Calculated properties

compound; symmetry; system; method; remark; result
BAs (boron monoarsenide); F-43m, No. 216; O_i at the 90° B-core Shockley partial, Burgers vector 1/6⟨112⟩, line along ⟨110⟩, glide plane (111), core structure: glide set, with the double-period reconstruction, one defect per 13.5 Å of line; HSE06 on r²SCAN geometries; the same calculation in r2SCAN missed its lab check in Si; "binding energy to the dislocation (positive = attractive) at a Fermi level 0.13 eV above the VBM 2.34 eV; binding energy to the dislocation (positive = attractive) at a Fermi level 0.98 eV above the VBM 2.34 eV"
InP (indium monophosphide); F-43m, No. 216; substitutional Ga on the P site at the P-core 30° Shockley partial, Burgers vector 1/6⟨112⟩, line along ⟨110⟩, glide plane (111), core structure: glide set, with its core atoms paired along the line, one defect per 16.7 Å of line; HSE06 on r²SCAN geometries; the same calculation in r2SCAN missed its lab check in Si; "binding energy to the dislocation (positive = attractive) at a Fermi level 0.55 eV above the VBM 1.41 eV; binding energy to the dislocation (positive = attractive) at a Fermi level 1.29 eV above the VBM 1.25 eV"
Ta; Im-3m; Ar on Ta's site at the 1/2⟨111⟩ screw dislocation, Burgers vector 1/2⟨111⟩, line along ⟨111⟩, one defect per 8.5 Å of line; r²SCAN on PBEsol geometries; this method missed its lab check; defect–dislocation binding energy, positive for attraction 0.54 eV
AlAs (aluminium arsenide); F-43m, No. 216; Si_Al at the As core of the 30° Shockley partial dislocation, Burgers vector 1/6⟨112⟩, line along ⟨110⟩, glide plane (111), core structure: glide set, with its core atoms paired along the line, one defect per 16.1 Å of line; HSE06 on r²SCAN geometries; "the same calculation in r2SCAN missed its lab check in Si; includes the potential of a charged line, which depends on the cell"; binding energy to the dislocation in charge state +1 (positive = attractive) 0.07 eV
AlSb (aluminium antimonide); F-43m, No. 216; Te_Sb at the Al core of the 30° Shockley partial dislocation, Burgers vector 1/6⟨112⟩, line along ⟨110⟩, glide plane (111), core structure: glide set, with its core atoms paired along the line, one defect per 17.5 Å of line; HSE06 on r²SCAN geometries; "the same calculation in r2SCAN missed its lab check in Si; includes the potential of a charged line, which depends on the cell"; binding energy to the dislocation in charge state +1 (positive = attractive) 0.35 eV
Si; Fd-3m; interstitial Ar at the perfect screw dislocation, Burgers vector 1/2⟨110⟩, line along ⟨110⟩, core structure: glide set, reconstructed with a double period, one defect per 15.4 Å of line; HSE06 on r²SCAN geometries; "the same calculation in r2SCAN missed its lab check; the core shifts or is rebuilt, so it depends on the defects' spacing"; "binding energy to the dislocation (positive = attractive) at a Fermi level 0.22 eV above the VBM 5.34 eV; binding energy to the dislocation (positive = attractive) at a Fermi level 0.95 eV above the VBM 5.41 eV"
Ge; Fd-3m; Se on Ge's site at the 90° Shockley partial, Burgers vector 1/6⟨112⟩, line along ⟨110⟩, glide plane (111), core structure: glide set, with the double-period reconstruction, one defect per 16.1 Å of line; HSE06 on r²SCAN geometries; "the same calculation in r2SCAN missed its lab check in Si; an electronic state is unsure"; "Eb to the dislocation (Eb > 0 attractive), EF at midgap, q_core = 0, q_bulk = +1 1.16 eV; binding energy to the dislocation in charge state 0 (positive = attractive) 1.41 eV"
Pt (platinum); Fm-3m, No. 225; platinum vacancy at the 60° dislocation with b = 1/2⟨110⟩, b = 1/2⟨110⟩, line direction ⟨110⟩, slip plane (111), defect spacing of 8.3 Å along the line; RPBE on PBEsol geometries; the same calculation in r2SCAN missed its lab check in other metals; defect–dislocation binding energy, positive for attraction 0.08 eV
SiC (carborundum); P63mc, No. 186; substitutional N on the Si site at the C core of the basal 90° Shockley partial dislocation, 4H polytype, Burgers vector 1/3⟨1-100⟩, line along ⟨11-20⟩, glide plane (0001), core structure: glide set, with the double-period reconstruction, one defect per 12.3 Å of line; r²SCAN; this method missed its lab check in Si; "binding energy to the dislocation (positive = attractive) at a Fermi level 0.48 eV above the VBM 1.68 eV; binding energy to the dislocation (positive = attractive) at a Fermi level 2.4 eV above the VBM 1.97 eV"
GaP (gallium monophosphide); F-43m, No. 216; substitutional Si on the P site at the P-core 90° Shockley partial, Burgers vector 1/6⟨112⟩, line along ⟨110⟩, glide plane (111), core structure: glide set, with the double-period reconstruction, one defect per 15.4 Å of line; dielectric-dependent r²SCAN hybrid on r²SCAN geometries; "the same calculation in r2SCAN missed its lab check in Si; includes the potential of a charged line, which depends on the cell"; binding energy to the dislocation in charge state -1 (positive = attractive) 1.26 eV
GaSb (gallium(III) antimonide); F-43m, No. 216; substitutional S on the Sb site at the Sb-core 90° Shockley partial, Burgers vector 1/6⟨112⟩, line along ⟨110⟩, glide plane (111), core structure: glide set, with the double-period reconstruction, one defect per 17.3 Å of line; r²SCAN; "this method missed its lab check in Si; includes the potential of a charged line, which depends on the cell"; "binding energy to the dislocation (positive = attractive) at a Fermi level 0.07 eV above the VBM 0.80 eV; binding energy to the dislocation (positive = attractive) at a Fermi level 0.35 eV above the VBM 1.50 eV"
Mo (molybdenum); Im-3m, No. 229; Ga_Mo at the 71° mixed 1/2⟨111⟩ dislocation, b = 1/2⟨111⟩, line direction ⟨111⟩, slip plane (110), defect spacing of 8.1 Å along the line; RPBE on PBEsol geometries; the same calculation in r2SCAN missed its lab check in other metals; defect–dislocation binding energy, positive for attraction 0.61 eV